[r²SCAN] a-InGaZnO₄ at a low density of 5.53 g/cm³, O atom (bonded to 3 In and 1 Ga; 3.31 Å from the defect) at an O vacancy holding one H (charge -1; as H on metal; the missing O was bonded to 3 In and 1 Ga; nearest metals Ga at 1.9 Å, In at 2.6 Å, In at 2.7 Å, In at 3.1 Å and Ga at 3.2 Å) (remark: not checked against measurements; a learned potential made the glass; metals trap two of the electrons, and in HSE06 such forms are almost never as stable as charge +1; includes a lasting rearrangement of the glass; without the cell's charged background, about 0.2 eV higher per unit of positive charge; with the core hole its sign may differ): initial-state O 1s core-level shift (CLS) from the mean O binding energy in the defect-free film = -0.18 eV, initial-state O 1s core-level binding energy shift relative to the same atom in the defect-free structure = -0.14 eV